Computed values

Within DFT-r2SCAN, tetragonal BaLa2Ag [No. 99] is found to have a Ba 5d PDOS at EF (states/eV/Ba atom) of 0.87, a La 5d PDOS at EF (states/eV/La atom) of 0.89, a La 4f PDOS at EF (states/eV/La atom) of 0.082 and an Ag 4d PDOS at EF (states/eV/Ag atom) of 0.043.
Cu2AsF6 [C2/c] was studied in r2SCAN+U+rVV10, where its Cu 3d PDOS at EF (states/eV/Cu atom) equals 0.87, its As 4s PDOS at EF (states/eV/As atom) equals 0.004, its As 4p PDOS at EF (states/eV/As atom) equals 0.021 and its F 2p PDOS at EF (states/eV/F atom) equals 0.048.
LaMg3Zn2 [C2/m] was studied in DFT-r2SCAN, where its La 5d PDOS at EF (states/eV/La atom) equals 1.77, its La 4f PDOS at EF (states/eV/La atom) equals 0.10 and its Zn 3d PDOS at EF (states/eV/Zn atom) equals 0.009.
triclinic Ag2Ga4Al3 [No. 2] was studied in DFT-r2SCAN, where its Ag 4d PDOS at EF (states/eV/Ag atom) equals 0.060, its Ga 4s PDOS at EF (states/eV/Ga atom) equals 0.10, its Ga 4p PDOS at EF (states/eV/Ga atom) equals 0.23 and its Al 3p PDOS at EF (states/eV/Al atom) equals 0.24.
Within DFT-r2SCAN, Ni3VTe2Se2 [Cmm2] is found to have a Ni 3d PDOS at EF (states/eV/Ni atom) of 0.77, a V 3d PDOS at EF (states/eV/V atom) of 0.43, a Te 5s PDOS at EF (states/eV/Te atom) of 0.006, a Te 5p PDOS at EF (states/eV/Te atom) of 0.37 and a Se 4p PDOS at EF (states/eV/Se atom) of 0.27.
monoclinic Y2AgAl3 [No. 8] was studied in DFT-r2SCAN, where its Y 4d PDOS at EF (states/eV/Y atom) equals 0.83, its Ag 4d PDOS at EF (states/eV/Ag atom) equals 0.061 and its Al 3p PDOS at EF (states/eV/Al atom) equals 0.27.
hexagonal Mg5Ga5Sn [No. 187] was studied in DFT-r2SCAN, where its Ga 4s PDOS at EF (states/eV/Ga atom) equals 0.080, its Ga 4p PDOS at EF (states/eV/Ga atom) equals 0.26, its Sn 5s PDOS at EF (states/eV/Sn atom) equals 0.019 and its Sn 5p PDOS at EF (states/eV/Sn atom) equals 0.57.
Within DFT-r2SCAN, cubic VAl12 [No. 204] is found to have a V 3d PDOS at EF (states/eV/V atom) of 1.32 and an Al 3p PDOS at EF (states/eV/Al atom) of 0.26.
Hf2TiNiPd3As4 [Pm] was studied in DFT-r2SCAN, where its Hf 5d PDOS at EF (states/eV/Hf atom) equals 0.11, its Ti 3d PDOS at EF (states/eV/Ti atom) equals 0.22, its Ni 3d PDOS at EF (states/eV/Ni atom) equals 0.099, its Pd 4d PDOS at EF (states/eV/Pd atom) equals 0.054, its As 4s PDOS at EF (states/eV/As atom) equals 0.003 and its As 4p PDOS at EF (states/eV/As atom) equals 0.057.
cubic PdPtCuGa [No. 216] was studied in DFT-r2SCAN, where its Pd 4d PDOS at EF (states/eV/Pd atom) equals 0.35, its Pt 5d PDOS at EF (states/eV/Pt atom) equals 0.37, its Cu 3d PDOS at EF (states/eV/Cu atom) equals 0.12, its Ga 4s PDOS at EF (states/eV/Ga atom) equals 0.060 and its Ga 4p PDOS at EF (states/eV/Ga atom) equals 0.42.
hexagonal ordered YTe0.5Se0.5 [No. 194] was studied in r2SCAN+rVV10, where its Y 4d PDOS at EF (states/eV/Y atom) equals 0.47, its Te 5s PDOS at EF (states/eV/Te atom) equals 0.004, its Te 5p PDOS at EF (states/eV/Te atom) equals 0.037 and its Se 4p PDOS at EF (states/eV/Se atom) equals 0.027.
Within DFT-r2SCAN, WRh3 [Pmmn] is found to have a W 5d PDOS at EF (states/eV/W atom) of 0.33 and a Rh 4d PDOS at EF (states/eV/Rh atom) of 0.94.
cubic Na2HgPb [No. 216] was studied in DFT-r2SCAN, where its Hg 5d PDOS at EF (states/eV/Hg atom) equals 0.010, its Pb 6s PDOS at EF (states/eV/Pb atom) equals 0.015 and its Pb 6p PDOS at EF (states/eV/Pb atom) equals 0.40.
Within DFT-r2SCAN, rhombohedral TaFe3 [No. 160] is found to have a Ta 5d PDOS at EF (states/eV/Ta atom) of 1.02 and a Fe 3d PDOS at EF (states/eV/Fe atom) of 0.52.
Within r2SCAN+rVV10, orthorhombic Sr3ZnAs3 [No. 64] is found to have a Sr 4d PDOS at EF (states/eV/Sr atom) of 0.23, a Zn 3d PDOS at EF (states/eV/Zn atom) of 0.046, an As 4s PDOS at EF (states/eV/As atom) of 0.006 and an As 4p PDOS at EF (states/eV/As atom) of 1.21.
monoclinic CaNbAl11 [No. 12] was studied in DFT-r2SCAN, where its Ca 3d PDOS at EF (states/eV/Ca atom) equals 0.24, its Nb 4d PDOS at EF (states/eV/Nb atom) equals 0.84 and its Al 3p PDOS at EF (states/eV/Al atom) equals 0.18.
orthorhombic Y5In2O2 [No. 74] was studied in DFT-r2SCAN, where its Y 4d PDOS at EF (states/eV/Y atom) equals 0.68, its In 5s PDOS at EF (states/eV/In atom) equals 0.012, its In 5p PDOS at EF (states/eV/In atom) equals 0.15 and its O 2p PDOS at EF (states/eV/O atom) equals 0.024.
Within DFT-r2SCAN, Y4GaSe2S [P2/m] is found to have an Y 4d PDOS at EF (states/eV/Y atom) of 0.58, a Ga 4s PDOS at EF (states/eV/Ga atom) of 0.003, a Ga 4p PDOS at EF (states/eV/Ga atom) of 0.42, a Se 4p PDOS at EF (states/eV/Se atom) of 0.074 and a S 3p PDOS at EF (states/eV/S atom) of 0.049.
Within r2SCAN+rVV10, orthorhombic CoCrSe2 [No. 25] is found to have a Co 3d PDOS at EF (states/eV/Co atom) of 0.67, a Cr 3d PDOS at EF (states/eV/Cr atom) of 0.30 and a Se 4p PDOS at EF (states/eV/Se atom) of 0.062.
Cu3Au-type Mn3Ge was studied in DFT-r2SCAN, where its Mn 3d PDOS at EF (states/eV/Mn atom) equals 0.57, its Ge 4s PDOS at EF (states/eV/Ge atom) equals 0.019 and its Ge 4p PDOS at EF (states/eV/Ge atom) equals 0.17.
Sr3Pt2Al2 [Pbcm] was studied in DFT-r2SCAN, where its Sr 4d PDOS at EF (states/eV/Sr atom) equals 0.39, its Pt 5d PDOS at EF (states/eV/Pt atom) equals 0.17 and its Al 3p PDOS at EF (states/eV/Al atom) equals 0.77.
orthorhombic Sc3Zr3Al2 [No. 47] was studied in DFT-r2SCAN, where its Sc 3d PDOS at EF (states/eV/Sc atom) equals 0.81, its Zr 4d PDOS at EF (states/eV/Zr atom) equals 1.12 and its Al 3p PDOS at EF (states/eV/Al atom) equals 0.13.
Within DFT-r2SCAN, tetragonal Ti3CrNi12 [No. 123] is found to have a Ti 3d PDOS at EF (states/eV/Ti atom) of 0.24, a Cr 3d PDOS at EF (states/eV/Cr atom) of 3.03 and a Ni 3d PDOS at EF (states/eV/Ni atom) of 0.39.
monoclinic RhIrB [No. 11] was studied in DFT-r2SCAN, where its Rh 4d PDOS at EF (states/eV/Rh atom) equals 0.89, its Ir 5d PDOS at EF (states/eV/Ir atom) equals 0.63 and its B 2p PDOS at EF (states/eV/B atom) equals 0.090.
monoclinic AgCuBr3 [No. 15] was studied in r2SCAN+U+rVV10, where its Ag 4d PDOS at EF (states/eV/Ag atom) equals 0.87, its Cu 3d PDOS at EF (states/eV/Cu atom) equals 0.89 and its Br 4p PDOS at EF (states/eV/Br atom) equals 1.01.
tetragonal Y2MgZn4Ga3 [No. 115] was studied in DFT-r2SCAN, where its Y 4d PDOS at EF (states/eV/Y atom) equals 0.67, its Zn 3d PDOS at EF (states/eV/Zn atom) equals 0.010, its Ga 4s PDOS at EF (states/eV/Ga atom) equals 0.019 and its Ga 4p PDOS at EF (states/eV/Ga atom) equals 0.27.
Within DFT-r2SCAN, tetragonal Ba2PaZrO6 [No. 123] is found to have a Ba 5d PDOS at EF (states/eV/Ba atom) of 0.086, a Pa 6d PDOS at EF (states/eV/Pa atom) of 0.018, a Pa 5f PDOS at EF (states/eV/Pa atom) of 3.75, a Zr 4d PDOS at EF (states/eV/Zr atom) of 0.26 and an O 2p PDOS at EF (states/eV/O atom) of 0.004.
Within DFT-r2SCAN, Ti4CrAu3 [P4/mmm] is found to have a Ti 3d PDOS at EF (states/eV/Ti atom) of 0.85, a Cr 3d PDOS at EF (states/eV/Cr atom) of 0.70 and an Au 5d PDOS at EF (states/eV/Au atom) of 0.11.
Within DFT-r2SCAN, Cu7Al [Fm-3m] is found to have a Cu 3d PDOS at EF (states/eV/Cu atom) of 0.090 and an Al 3p PDOS at EF (states/eV/Al atom) of 0.44.
Within DFT-r2SCAN, orthorhombic La8Nb7O22 [No. 37] is found to have a La 5d PDOS at EF (states/eV/La atom) of 0.12, a La 4f PDOS at EF (states/eV/La atom) of 0.027, a Nb 4d PDOS at EF (states/eV/Nb atom) of 0.003 and an O 2p PDOS at EF (states/eV/O atom) of 0.003.
Y3Os [Pnma] was studied in DFT-r2SCAN, where its Y 4d PDOS at EF (states/eV/Y atom) equals 0.68 and its Os 5d PDOS at EF (states/eV/Os atom) equals 0.25.
Within DFT-r2SCAN, triclinic Pd8SnAs2 [No. 2] is found to have a Pd 4d PDOS at EF (states/eV/Pd atom) of 0.26, a Sn 5s PDOS at EF (states/eV/Sn atom) of 0.096, a Sn 5p PDOS at EF (states/eV/Sn atom) of 0.37, an As 4s PDOS at EF (states/eV/As atom) of 0.046 and an As 4p PDOS at EF (states/eV/As atom) of 0.35.